* amorphous InGaZnO4, O atom (bonded to 1 Ga and 3 Zn; 2.67 Å from the defect) at an O vacancy holding two H (charge +2; as one H on metal and a hydroxyl; the missing O was bonded to 3 In and 1 Zn; nearest metals In at 1.8 Å, Zn at 2.0 Å, In at 2.4 Å, In at 2.6 Å and Ga at 3.5 Å): r2SCAN (remark: such values missed their lab check; a learned potential made the glass; includes a lasting rearrangement of the glass) ¹⁷O quadrupole coupling C_Q (eQV_zz/h) -3.77 MHz, EFG tensor asymmetry 0.41